r²SCAN predicts that cubic Sr<sub>2</sub>ScNbO<sub>6</sub> (space group Fm-3m) (remark: without LO-TO splitting) has a highest optical phonon frequency at Γ of 860 cm-1.